DFT results

With MACE-MPA-0 (machine-learned potential), we obtain for Nb3Mo2WC2N4 in Cm, no. 8 a bulk modulus B of 369 GPa.
Calculations on CdBeZn2S4 in I-42m, no. 121 with r²SCAN yield a threshold energy for strong absorption (10 per micrometer) of 4.112 eV, a power reflection coefficient at 589 nm of 18.09 %, a refractive index at 589 nm of 2.481, a k (589 nm) of 0.000, a refractive index at 193 nm of 3.012 and a k (193 nm) of 1.751.
Calculations on Hf3Pt2NiAl3 in P-62m, no. 189 with optB88-vdW yield an enthalpy of formation of -0.93 eV atom⁻¹.
With SCAN+rVV10, we obtain for C8H9BrN2O3 in P-1, no. 2 a theoretical bandgap of 3.59 eV.